Simulation summary

According to rMGGAC, GaAlPN (Pmm2) has a computed band gap of 0.34 eV.
At the r²SCAN+D3(BJ) level, LaLiOSe (P4/nmm) shows a lowest optical phonon at the zone centre (negative if imaginary) of 74.49 cm⁻¹, a mean electronic relative permittivity of 5.120, a long-wavelength refractive index (mean over directions) of 2.263 and a birefringence (extraordinary less ordinary index) of -0.073.